Calculated properties

Compound; Space group; Case; Functional; Remark; Result
InNbO4; P2/c; (010) surface, 11.6 Å film; DFT-HSE06; -; surface energy γ 0.74 J/m^2
Ni6SnTe2 (nickel tin telluride); I4mm, No. 107; (100) slab, 3.7 Å thick layer; DFT-HSE06; -; work function φ 4.54 eV
Sn3ZrS4Se4; Cm, No. 8; -; DFT-r2SCAN; -; "unit cell dimension a 13.00 angstrom; lattice parameter b 7.589 angstrom; c-axis length 7.564 angstrom"
CaZn3Ga; I4mm; Li substituting for Ga, 1 in 5; SOGGA; doubtful: it includes the strain energy of another functional's geometry; ΔE_sub 0.98 eV
W-Cr compound WCr5; C2/m, No. 12; (110) slab, 11.0 Å thick layer; DFT-HSE06; -; work function φ 4.10 eV
La-Rh-Zn-Ga compound La2Rh4ZnGa3; P-4m2, No. 115; Al_{Zn} center, 1 out of 4; DFT-HSE06; doubtful: it includes the strain energy of another functional's geometry; ΔE_sub -0.83 eV
VCr8; I4/mmm; -; PET-OMat-S (machine-learned potential); -; volume 11.7 Å³ per atom
Zr2Ge (zirconium germanide); P-62m, No. 189; (10-10) slab, 19.2 Å thick layer; SOGGA; doubtful: it includes the strain energy of another functional's geometry; surface energy γ 2.12 J/m^2
Ti2ZrGeO8; Cmm2, No. 35; (100) slab, 9.7 Å thick layer; BEEF-vdW; doubtful: it includes the strain energy of another functional's geometry; surface energy γ 0.80 J/m^2
La-Co-Ga-Sn compound La3CoGa3Sn2; P-62m, No. 189; (10-10) slab, 6.4 Å thick layer; DFT-PBEsol; -; surface energy γ 0.83 J/m^2
Sr-Mg-Bi compound SrMg2Bi2; C2/m, No. 12; (110) slab, 9.0 Å thick layer; DFT-PBEsol; -; E_vac − E_VBM 4.41 eV
YB2C2; I4/mcm, No. 140; -; DFT-r2SCAN; -; volume 10.2 Å³ per atom